DFT results

BaCu$_5$Ga$_2$ [Immm]; DFT (r2SCAN); electrons per atom (filled shells, Ba 5p) 5.9; band centre from the Fermi level (filled shells, Ba 5p) -13.11 eV; electrons per atom (filled shells, Cu 3d) 9.8; band centre from the Fermi level (filled shells, Cu 3d) -2.95 eV; electrons per atom (filled shells, Ga 4s) 1.5; band centre from the Fermi level (filled shells, Ga 4s) -6.29 eV